Simulation summary

Formula & Case & Method & Ga–C distance (bond broken in the reaction) [Å] & Mayer bond order of the reaction's scissile Ga–C bond & H–F distance (bond broken in the reaction) [Å] & Mayer bond order of the reaction's scissile H–F bond & d(Ga–F) for the bond formed by the reaction [Å] & MBO(Ga–F) for the bond formed during the reaction \\
\hline
the reactant complex of the gas-phase protolysis Ga(C2H5)2F + HF → Ga(C2H5)F2 + C2H6 & singlet & ωB97X-D3(BJ) & 1.95 & 1.04 & 0.98 & 0.79 & 2.29 & 0.24 \\